Calculated properties

1. CaAlInO4 (P21/m): DD-r2SCANH computed bandgap 5.9 eV
2. In4GaAs5 (Imm2): r2SCAN volume per atom 27 A^3/atom